First-principles data

* RuBe$_{2}$ [I4/mmm]: r2SCAN density 6.60 g/cm³, cohesive energy 4.83 eV/atom, states at Fermi level 0.519 per eV per atom
* Na$_{3}$SrNiGe [P4/nmm]: PBEsol density 2.73 g/cm³, states at Fermi level 0.48 per eV per atom